* *CH2CH → *CH2C + *H on theta-CuAl2(001) (Al-terminated): harmonic transition-state theory on RPBE//rev-vdW-DF2 log10 of the forward rate coefficient in s⁻¹ at 200 °C 1.4, log10 of the forward rate coefficient in s⁻¹ at 300 °C 3.5, log10 of the forward rate coefficient in s⁻¹ at 400 °C 5.0, log10 k_b (s⁻¹ per site, unit coverages) at 300 °C 9.5